compound	space group	functional	calculated minimum vertical band gap [eV]
SrPtO3	Cmcm	HSE06	2.851